[r2SCAN on r2SCAN+rVV10 geometries] hydroxylated wurtzite ZnO(0001) surface with 5.6 OH per nm² in bridge sites, surface Zn atom (bonded to 4 O; 1.3 Å below the adsorbate-free surface's top heavy atom; Zn-O 1.98 to 2.10 Å) beside the adsorbed product of the step OH* + AcOH → OAc* + H2O, areal coverage of 0.92 per square nanometer (remark: the slab has an unscreened polarization field; the product may have lower forms): Zn Bader charge (ground state) = 1.29 e, Bader charge on Zn in the core-hole state, including the charge of the hole = 1.85 e